formula & space group & system & method & remark & result \\
\hline
SrRhGe & Pnma & (001) surface & DFT-r2SCAN & - & work function 2.46 eV \\
CeNiGe & I41md & - & DFT-r2SCAN & - & largest atomic moment 0.78 μB; magnetisation 0.16 T; size of the spin polarisation at Fermi level 51 % \\
Co2Al5 (0001) surface & P63/mmc & - & RPBE & - & adsorption energy of Cl by RPBE -1.91 eV; adsorption energy of OH by RPBE -1.57 eV; adsorption energy of Cl less that of OH by RPBE -0.34 eV \\
Li2SnS3 & C2/c & - & HSE06+D3 & - & net magnetic moment 0.00 μB per atom \\
Ta in the Cu matrix at −1.5 GPa and a temperature of 600 °C & - & - & DFT-PBEsol & positive pressure is hydrostatic tension & solute-vacancy binding energy 0.0584 eV; solute's relaxation volume 7.84 Å³; attempt frequency 3.53 THz \\
BaCaNi2Si2 & Pmc21 & - & DFT-r2SCAN & - & net magnetic moment 0.00 μB per atom \\
Co2TaIn & Fm-3m & - & DFT-r2SCAN & - & density 11.97 g/cm³; cohesive energy 5.10 eV/atom; states at Fermi level 0.194 per eV per atom \\
Mo3Ge4Si2 & Pnma & H_i & DFT-r2SCAN & - & binding energy of one added H atom -0.80 eV \\